Simulation summary

N-type carriers in WAlO₄ [C2/m] was studied in r²SCAN+U with spin–orbit coupling, where its Seebeck coefficient at 600 K (doping 1e+18 per cm³) equals -793 μV/K, its Seebeck coefficient at 600 K (doping 1e+19 per cm³) equals -595 μV/K, its Seebeck coefficient at 600 K (doping 1e+20 per cm³) equals -396 μV/K and its Seebeck coefficient at 600 K (doping 1e+21 per cm³) equals -198 μV/K.
Holes in BaZn3ScGaO7 [P63mc] was studied in r²SCAN with spin–orbit coupling, where its Seebeck coefficient at 900 K (doping 1e+18 per cm³) equals 841 μV/K, its Seebeck coefficient at 900 K (doping 1e+19 per cm³) equals 643 μV/K, its Seebeck coefficient at 900 K (doping 1e+20 per cm³) equals 444 μV/K and its Seebeck coefficient at 900 K (doping 1e+21 per cm³) equals 245 μV/K.
hexagonal elpasolite AlNaCs₂F₆ [R3̄m] was studied in r²SCAN, where its rms displacement along one axis at 298 K (Cs) equals 0.120 Å, its rms displacement along one axis at 298 K (Na) equals 0.115 Å, its rms displacement along one axis at 298 K (Al) equals 0.093 Å and its rms displacement along one axis at 298 K (F) equals 0.121 Å.
Within r²SCAN, NbMnGe [P-62m] is found to have a percent change of axes for 1 percent of volume (a) of 0.34 and a percent change of axes for 1 percent of volume (c) of 0.33.
Within r²SCAN+U, MoAlSr₄O₈ [Cmmm] is found to have a calculated least direct gap of 1.06 eV.
HoSeO₃Cl [Pnma] was studied in r²SCAN, where its rms displacement at 298 K (Cl, a) equals 0.127 Å, its rms displacement at 298 K (Cl, b) equals 0.183 Å, its rms displacement at 298 K (Cl, c) equals 0.118 Å, its rms displacement at 298 K (O, a) equals 0.135 Å, its rms displacement at 298 K (O, b) equals 0.110 Å and its rms displacement at 298 K (O, c) equals 0.124 Å.
Al₃Sc₃C₂O₅ [P6₃/mmc] was studied in r²SCAN (remark: without LO-TO splitting), where its highest zone-center phonon equals 813 cm-1.
Within r²SCAN, BaLa₂TeO₈ [P1̄] is found to have a highest phonon frequency of 912 cm-1, a mean phonon frequency of 314 cm-1, a Debye temperature of the mean phonon frequency of 602 K, a widest phonon gap of 215 cm-1, a zero point energy of 58.4 meV/atom and an isochoric specific heat at 298 K of 0.357 J/(g K).